Simulation summary

* CuBi2ReO6 (space group C2/m): HISS theoretical band gap 2.2 eV
* LaLuNb2O8 (space group Cm): r²SCAN+D3(BJ)-ATM theoretical band gap 3.3 eV
* Mg2Al2S3Te2 (space group P-3m1), at p = 1.5 GPa: r²SCAN+D3(BJ) theoretical band gap 2.5 eV
* La4AsPI4 (space group C2/m), keeping the La4AsPBr4 lattice: rVV10 theoretical band gap 0.0 eV
* Li2Po (space group Fm-3m): DSH theoretical band gap 3.3 eV
* GaAlN2 (space group P4/mmm), -1.5% uniaxial strain along [100]: SCAN0 theoretical band gap 3.6 eV
* ordered Nb0.75Ta0.25Mo (space group P4/mmm): LDA theoretical band gap 0.0 eV
* CdZn2S3 (space group I-4m2), +3% biaxial strain in the (001) plane, other dimensions held: GW (G₀W₀@PBE) theoretical band gap 2.4 eV
* LaPd4Zn (space group Cmmm): HSE06 theoretical band gap 0.0 eV
* wurtzite silicon carbide, -1.6% uniaxial deformation along [1-100]: B1WC theoretical band gap 3.0 eV [expt.: unstrained SiC (2H, P63mc): band gap = 3.3 eV]
* MgNbVO2F8 (space group Cm), +3.6% uniaxial deformation along [100]: DD-PBE0 theoretical band gap 7.7 eV
* KLi2Cu3P2 (space group R-3m): HSE06 theoretical band gap 1.0 eV
* ZnTe (space group F-43m), -1% biaxial strain in the (001) plane: LDA (VWN) theoretical band gap 1.0 eV [expt.: unstrained ZnTe (F-43m): band gap = 2.3 eV (300 K)]
* Au3Cu (space group I4/mmm), under biaxial strain of -1.2% in the (100) plane: LDA theoretical band gap 0.0 eV [expt.: unstrained Au3Cu (ordered L1_2, Pm-3m): band gap = 0 eV (metallic, no gap)]
* AlBN2 (space group Pm), ε_biax = +3.6% in the (100) plane, all other strains zero: rev-vdW-DF2 theoretical band gap 1.7 eV
* BaScGaTe4 (space group P-42m): HSE06 theoretical band gap 2.5 eV
* TiTaZn4 (space group P4/mmm): HSE06 theoretical band gap 0.0 eV
* TiPt3 (space group I4/mmm), keeping the TiAl3 lattice: HSE06 theoretical band gap 0.0 eV
* CdHg3SSe3 (space group Pm): HSE06 theoretical band gap 0.3 eV
* CuPtAg4 (space group C2/m): r²SCAN+SOC theoretical band gap 0.0 eV
* Mg3Hf2TiIr3Al3 (space group Imm2), under biaxial strain of -0.75% in the (001) plane: DD-PBE0 theoretical band gap 1.3 eV
* LiLa2NbO6 (space group P21/c): r²SCANh theoretical band gap 4.9 eV
* ScHfTaO6 (space group P42nm), +1.5% uniaxial strain along [100]: CAM-B3LYP theoretical band gap 8.3 eV
* dinickel germanide (space group P63/mmc), under biaxial strain of +2% in the (0001) plane: MS-PBEl theoretical band gap 0.0 eV